When PH3 on fluorinated bixbyite Y2O3(111) (3.1 bridging F/nm²) (coverage 0.52 per nm², intact) is calculated with r2SCAN+rVV10, the closest bonding distance of adsorbate P to surface Y is 3.08 Å and the largest Δd(P-H) on adsorption is -0.009 Å.